First-principles data

formula	system	method	remark	energy change on moving the solute from a substitutional site in bulk NiSi to the segregation site [eV]
S substituting for Si at the (101) twin boundary in MnP-type NiSi	substituting on the most compressed Si site, one solute atom per 1.01 nm²	DFT (r2SCAN)	not checked against measurements	-0.21